DFT results

compound  symmetry  system  theory  remark  result
Ag2Cu3Al8  Cmmm  (110) surface, 20.5 Å film  MACE-MPA-0 (machine-learned potential)  -  surface formation energy 0.85 J m⁻²
rhombohedral N2 Sr1 Zr1  No. 166  neutral zirconium-on-strontium antisite defect (ZrSr), relative to the pure elements, supercell of 52 atoms  PET-OMat-S (machine-learned potential)  -  formation energy -1.63 eV
orthorhombic Ag4 In1 Pd2 Sb1  No. 71  -  r²SCAN  -  average distance from Pd to its 10 nearest neighbors 2.888 Å
orthorhombic Ni1 O2 Sb1  No. 20  -  PBEsol  -  min. optical phonon freq. at Γ (imag. as negative) 71.50 cm-1
trigonal As1 Ga6 N5  No. 157  -  PBEsol  doubtful  one-third of the trace of the high-frequency dielectric tensor 7.703; direction-averaged n(0) 2.776
monoclinic Hf2 S5 Se1 Ti1  No. 8  two-dimensional (2D) nanosheet, 2-layer  HSE06+D3  -  VBM depth below vacuum 6.51 eV
WNi4  I4/m  -  HSE06  -  calculated energy band gap 0.00 eV
LuBiO3  Pnma  (100) surface, 6.1 Å film  r2SCAN+D3(BJ)  -  surface formation energy 1.11 J m⁻²
tetragonal La5 Si1 Te4(1 1 0) surface  No. 87  d_slab = 14.2 Å  HSE06  -  calculated energy band gap 0.00 eV
D03 triiron silicide  -  vanadium substituting for silicon, 1 of 8 replaced  PBEsol+DMFT  -  largest paramagnetic-state d-shell local moment at long times 2.383 Bohr magnetons; highest instantaneous on-site magnetic moment of the d electrons 2.633 Bohr magnetons
rhombohedral Al1 As5 Ga3 In2 P1  No. 146  -  r2SCANh  doubtful: it includes the strain energy of another functional's geometry  In3Ga3PAs5–Al3Ga3PAs5 mixing energy (R3 endmembers as reference) -0.662 meV/atom
hexagonal As1 B2 Nb4 Sn1  No. 187  -  TM  doubtful: it includes the strain energy of another functional's geometry  heat of formation -0.68 eV/atom
Y6Ga2Al  P-62m  neutral Y vacancy (12-fold site), 27-atom cell, from the pure elements  PBEsol  -  formation energy 1.24 eV
monoclinic Mo4 S1 Se1 Te6  No. 8  neutral tellurium-site vacancy (VTe) (site 5 of 6), relative to the pure elements, supercell of 24 atoms  optB88-vdW  doubtful: it includes the strain energy of another functional's geometry  formation energy 2.12 eV
tetragonal Mo1 Ta2  No. 139  -  PBEsol  -  D(E) averaged from about 0.4 eV below to about 0.4 eV above E_F 0.920 states/eV per atom
triclinic P1 Sc3 Te1  No. 2  neutral scandium-site vacancy (VSc) (site 1 of 3), relative to the pure elements, supercell of 30 atoms  r2SCAN+D3(BJ)  -  formation energy 1.65 eV
rhombohedral Co1 Cu2 Ni1(11-20) surface  No. 166  d_slab = 4.9 Å  HISS  doubtful: it includes the strain energy of another functional's geometry  surface formation energy 1.47 J m⁻²
tetragonal Co2 Nb1 Ru4 Ta1  No. 123  neutral ruthenium-site vacancy (VRu), 32-atom supercell  r²SCAN  -  mean outward relaxation of the nearest neighbours around the defect -0.011 Å; largest displacement of a host atom 0.072 Å
monoclinic Bi1 C4 Y8(1 1 0) surface  No. 12  d_slab = 3.5 Å  PET-OMat-S (machine-learned potential)  -  surface formation energy 0.85 J m⁻²
rhombohedral Al1 Ba2 Zn1(11-20) surface  No. 160  d_slab = 4.5 Å  r2SCAN+SOC  doubtful  D(E) averaged from about 0.2 eV below to about 0.2 eV above E_F 1.102 states/eV per atom
CuCd6InO8  P-42m  neutral O vacancy (next to 3 Cd and 1 In), 32-atom cell  r²SCAN  -  mean outward relaxation of the nearest neighbours around the defect -0.236 Å; largest displacement of a host atom 0.259 Å
rhombohedral Ba1 Ca1 Cu1 Pt3  No. 160  -  PBEsol  -  average volume per atom 18.9 Å^3/atom
hexagonal Pd1 Pt1  No. 187  neutral palladium-site vacancy (VPd), 36-atom supercell  r²SCAN  -  mean outward relaxation of the nearest neighbours around the defect -0.055 Å; largest displacement of a host atom 0.073 Å
cubic Au1 Co4 Ti1  No. 216  -  OFR2  doubtful  D(E) averaged from about 0.4 eV below to about 0.4 eV above E_F 1.146 states/eV per atom; spin polarization near the Fermi level -61.30 %; maximum spin magnetic moment on a single atom 1.526 Bohr magnetons